Simulation summary

- N vacancy near the pseudomorphic Al0.5Ga0.5N/GaN(0001) interface, 6.0 Å into Al0.5Ga0.5N from interface 1, Ga-face GaN (0001) / Al0.5Ga0.5N, mixed 2 Al, 2 Ga coordination: HSE06 (remark: one site in one model; a metastable level; this method missed its lab check) vertical CTL from q = +2 to q = +1 with respect to the GaN VBM 1.68 eV, Franck-Condon shift in the final state of the +2 → +1 charge transition 1.08 eV, ΔQ between the relaxed geometries of charge states +2 and +1 3.4 amu^½ Å